| Crystal | Case | Method | Remark | Result |
|---|---|---|---|---|
| Si dangling bond bonded to two O atoms and one Si atom near the interface between SiO₂ and Si(111) | 1.4 Å into the amorphous SiO2 from interface 1, total charge 0, reaction: Si• + NH3 → Si-NH2 + H | r²SCAN+rVV10 | one path at one site in one model; the bonds that change differ from those named; the released atom ends up bonded, not free; only one step of a longer route, starting from an intermediate; not checked against measurements | barrier height for the reverse reaction 0.25 eV |
| AlN(101̄0) with full NH₂ coverage of the surface Al sites and full H coverage of the surface N sites (one per site) | reaction N-AlMe(OiPr)* + NH3 + NH3 → N-Al(NH2)(OiPr)* + CH4 + NH3 (co-reactant's ligand exchange; following N-H* + AlMe2(OiPr) → N-AlMe(OiPr)* + CH4; the grafted Al is bonded to one N and one NH2 of the surface), 0.93 nm² cell | RPBE//r²SCAN+rVV10 | r2SCAN+rVV10 missed its lab check on barriers; a higher saddle may lie on the way; the saddle covers only a later part of the step; the saddle covers only part of the step | energy barrier of the reverse surface reaction, from adsorbed products 2.37 eV |
| β-Si3N4(0001) with 6.0 NH2 and 6.0 NH per nm² | reaction N-H* + SiMe2Cl2 → N-SiMe2Cl* + HCl (first ligand exchange), 1.50 nm² cell | HSE06-D3(BJ)//r²SCAN+rVV10 with a ωB97M-V cluster correction | r2SCAN+rVV10 missed its lab check on barriers; other bonds change too | reverse energy barrier from the product state before desorption 1.26 eV; effective barrier with desorption included (largest climb from any state to a later one along the reaction path) 0.99 eV |
| O vacancy in the interfacial region of orthorhombic HfO₂(100) on amorphous SiO₂ | 1.8 Å into the orthorhombic HfO2 from interface 1, total charge 0, reaction: the O vacancy + H2 → 2 H on its cations | HISS | one path at one site in one model; an end point may not be fully relaxed; more than one step, with one saddle converged; the path dips below its end; not checked against measurements | barrier height for the reverse reaction 1.82 eV |
| amorphous Si2N2O with 1.7 NH2, 3.4 OH and 3.4 NH per nm² | etch step (*NH)(*O)SiF2 + HCl(g) → (*NH)SiClF2 + *OH (HCl breaking the Si-O back bond; once the site has reacted with 1 HF), at the Si that starts bonded to F at 1.58, F at 1.60, O at 1.62 and N at 1.68 Å, whose 1.62 Å bond breaks, 1.18 nm² cell | RPBE//r²SCAN+rVV10 | r2SCAN+rVV10 missed its lab check on barriers; a higher saddle may lie on the way; its edge-sharing tetrahedra may be unusually reactive; one patch of a glass that a learned potential made; one site of one small amorphous model; the saddle covers only a later part of the step; the saddle covers only part of the step; the surface is metastable, as it has a lower form | energy barrier for the reverse reaction 1.40 eV |
| Si3≡Si• dangling bond near the Al₂O₃/Si(001) interface | 0.5 Å into the Si from interface 2, the lower (001) face of Si against Al2O3, total charge 0, reaction: Si-F + H2O → Si-OH + HF | HSE06 | one path at one site in one model; an end point may not be fully relaxed; more than one step, with one saddle converged; the path dips below its end; not checked against measurements | barrier height for the reverse reaction 0.99 eV |
| bare anatase TiO₂ (001) slab | etch step *Ti + *OH + HCl(g) → *Ti-Cl + H2O(g) (HCl turning OH into H2O; once the site has reacted with 1 HCl), 1.28 nm² cell | RPBE//r²SCAN+rVV10 | not checked against measurements; a higher saddle may lie on the way; a lower path may exist; a spin crossing wasn't calculated; other bonds change too; the path doesn't form the gaseous product; the saddle covers only a later part of the step; the saddle covers only part of the step; the surface is metastable, as it has a lower form | transition-state energy relative to the adsorbed products 1.80 eV |
| pristine monoclinic ZrO₂(1̄11) | etch step *ZrF + HF(g) → *ZrF-F + H (on 1 O), where F is shared with Zr (HF splitting its H-F bond; once the site has reacted with 1 HF), 1.33 nm² cell | rev-vdW-DF2//r²SCAN+rVV10 | not checked against measurements; a higher saddle may lie on the way; the saddle covers only a later part of the step; the saddle covers only part of the step | energy barrier for the back reaction 0.05 eV |
| adsorbate-free GaSb(110) | etch step *SbH2 + *SbH → *Sb + SbH3(g) (SbH3 forming from SbH2 and a neighbouring SbH; once the site has reacted with 3 HCl), 1.58 nm² cell | r²SCAN+rVV10 | not checked against measurements; other bonds change too; the initial surface may have a lower form; the path doesn't form the gaseous product | backward activation energy Ea,b (adsorbed products as reference) 0.34 eV |
| pristine monoclinic WO₃(001) | ligand transfer O* + Hacac → O-H* + acac*, which hands acac to a top W atom (originally bonded to 5 O), 1.08 nm² cell | HSE06-D3(BJ)//r²SCAN+rVV10 | not checked against measurements; a higher saddle may lie on the way; a lower path may exist; its electronic state is in doubt; other bonds change too; the saddle covers only part of the step; the saddle may be that of another motion | energy barrier for the back reaction 0.15 eV |
| Si_3≡Si• centre near the interface of SiO₂ on Si₀.₇₅Ge₀.₂₅(001) strained to Si | 0.8 Å into the Si0.75Ge0.25 from interface 2, total charge 0, reaction: Si-F → bare Si + F in a nearby bond | HSE06 | one path at one site in one model; the bonds that change differ from those named; the products have a lower arrangement; not checked against measurements | barrier height for the reverse reaction 0.19 eV; reaction energy (negative = exothermic) 2.37 eV |
| α-cristobalite SiO2(101) with 4.9 single silanols per nm² | reaction O-SiH2(NEt2)* + N2H4 → O-SiH2(NHNH2)* + HNEt2 (co-reactant's ligand exchange; following O-H* + SiH2(NEt2)2 → O-SiH2(NEt2)* + HNEt2; the grafted Si is bonded to one O of the surface), 1.63 nm² cell | rev-vdW-DF2//r²SCAN+rVV10 | r2SCAN+rVV10 missed its lab check on barriers; a higher saddle may lie on the way; the by-product is still bonded | reverse energy barrier from the product state before desorption 0.02 eV |
| near-interface As dangling bond backed by Al, Ga and In (one each) in an Al2O3 on As-terminated In0.5Ga0.5As(001) stack | 1.1 Å into the In0.5Ga0.5As from interface 1, the upper As-terminated (001) face of In0.5Ga0.5As against Al2O3, total charge 0, reaction: As-H + H2O → As-OH + H2 | RPBE | one path at one site in one model; an end point may not be fully relaxed; may include a change elsewhere in the stack; more than one step, with one saddle converged; the path dips below its end; not checked against measurements | barrier height for the reverse reaction 0.49 eV |
| normally bonded Si-N pair near the polar-face 4H-SiC/nitrided SiO₂ interface | 0.3 Å into the amorphous SiO2 from interface 1, the Si face, (0001), of 4H-SiC against nitrided SiO2, total charge 0, reaction: among the atoms of Si-N + HCl, a step that breaks Si-C and Cl-H and forms Si-Cl, Si-C and N-H | HISS | one path at one site in one model; a more direct path may be much lower; more than one step, with one saddle converged; not checked against measurements | barrier height for the reverse reaction 1.85 eV |
| near-interface Ga dangling bond with three N back-bonds at Al₂SiO₅/GaN(0001) | 0.9 Å into the GaN from interface 1, the Ga face, (0001), of GaN against Al2SiO5, total charge 0, reaction: among the atoms of Ga• + H2, a step that breaks H-H and forms Ga-H | HISS | one path at one site in one model; a more direct path may be much lower; the end was held apart, and is no minimum; not checked against measurements | barrier height for the reverse reaction 0.16 eV |
| hydroxylated hexagonal La₂O₃(0001) at a coverage of 10.0 OH per nm² | reaction O-H* + MoO2Cl2 → O-MoO2Cl* + HCl (first ligand exchange), 1.20 nm² cell | HSE06-D3(BJ)//r²SCAN+rVV10 | r2SCAN+rVV10 missed its lab check on barriers; a higher saddle may lie on the way; a lower path may exist; the saddle covers only a later part of the step; the saddle covers only part of the step; the saddle may be that of another motion | barrier for the back reaction out of an intermediate 0.03 eV |
| Si(100)-(2×1):F with one F on each dimer atom | etch step (*Si)SiF3 + Br(g) → *Si• + SiBrF3(g) (Br• breaking the last Si-Si back bond; once the site has reacted with 2 F2), 1.18 nm² cell | r²SCAN+rVV10 | this method missed its lab check on barriers; a barrierless path may exist; its electronic state is in doubt; semilocal DFT tends to lower or remove radicals' barriers | transition-state energy relative to the adsorbed products 2.32 eV; overall activation energy with desorption included, taken as the largest climb from any state to a later one 0.50 eV |
| Ge(100)-(2×1), with one Br on each dimer atom | etch step (*Ge)2(*GeBr)GeBr + F(g) → (*Ge)2GeBrF + *GeBr• (F• breaking the Ge-Ge dimer bond), 1.28 nm² cell | HSE06-D3(BJ)//r²SCAN+rVV10 with a ωB97M-V cluster correction | r2SCAN+rVV10 missed its lab check on barriers; a barrierless path may exist; any barrier to the etchant's arrival is left out; its electronic state is in doubt; semilocal DFT tends to lower or remove radicals' barriers; the saddle covers only a later part of the step; the saddle covers only part of the step | energy barrier for the back reaction 0.39 eV |
| clean Al(111) | reaction CoCp2 → Co(C5H5)* + C5H5* (dissociative adsorption), 1.10 nm² cell | rev-vdW-DF2//r²SCAN+rVV10 | r2SCAN+rVV10 missed its lab check on barriers; a higher saddle may lie on the way; the saddle covers only a later part of the step; the saddle covers only part of the step | activation energy for the back reaction 1.84 eV |
| a Ga dangling bond (backed by three N) near the interface of SiO2 on the polar faces of GaN | 0.7 Å into the GaN from interface 1, the Ga face, (0001), of GaN against SiO2, total charge 0, reaction: among the atoms of Ga-H + HF, a step that breaks Ga-O and F-H and forms Ga-F and H-H | r2SCAN | one path at one site in one model; a more direct path may be much lower; the H2 is bound to the site; an end point may not be fully relaxed; the top is that of the reactants' approach, before the bond breaks; more than one step, with one saddle converged; the path dips below its end; not checked against measurements | barrier height for the reverse reaction 0.95 eV |
| •Si≡(Ge,O,Si) dangling bond near the interface of the HfO₂/SiO₂/Si₀.₇₅Ge₀.₂₅(001) stack with the Si₀.₇₅Ge₀.₂₅ strained to Si | 0.6 Å into the Si0.75Ge0.25 from interface 1, the upper (001) face of Si0.75Ge0.25 against SiO2, total charge -1, reaction: Si-H → bare Si + H in a nearby bond | HSE06 | one path at one site in one model; the bonds that change differ from those named; this method missed its lab check | barrier height for the reverse reaction 0.55 eV |
| bare Al₂O₃(0001) (α phase) | reaction AlMe2* → AlMe* + Me* (further dissociation; following AlMe3 → AlMe2* + Me*; the grafted Al is bonded to three O of the surface), 1.37 nm² cell | RPBE//r²SCAN+rVV10 | not checked against measurements; other bonds change too | activation energy for the back reaction 0.55 eV |
| clean In₂O₃(111) slab with the bixbyite structure | ligand transfer O* + COF2 → O-COF* + F*, which hands F to a top In atom (originally bonded to 5 O), 1.78 nm² cell | rev-vdW-DF2//r²SCAN+rVV10 | not checked against measurements; a barrierless path may exist; a higher saddle may lie on the way; the saddle covers only a later part of the step; the saddle covers only part of the step | energy barrier for the back reaction 0.00 eV |
| Si(001) surface with a 2×1 surface unit cell and Cl termination | reaction SiH4(g) + Cl* → H* + SiH3Cl(g) (exchange with a surface group; the two bonds swap partners) at a surface Ge atom next to Ge, 2.36 nm² cell | ωB97M-V//r²SCAN+rVV10 | not checked against measurements; a higher saddle may lie on the way; other bonds change too; the saddle covers only a later part of the step; the saddle covers only part of the step | energy barrier of the reverse surface reaction, from adsorbed products 1.53 eV |